## tetragonal Sr2TiSnO6 (I4/m)
PBE results
cell volume per atom: 13 Å³ per atom